DFT-r2SCAN gives wz-GaN:Sr,Hf with 12.5% Sr and 12.5% Hf as percentages of all cation sites (stress-free, one quasi-random Ga36Sr6Hf6N48 cell, uniform polarization reversal through the layered hexagonal structure) (remark: the same calculation in r2SCAN+rVV10 missed its lab check; real films switch at far lower fields) an E_c,int from the path's maximum slope, forward direction of 29.0 MV/cm and an intrinsic switching field from the maximum slope of the energy path, backward of 28.9 MV/cm.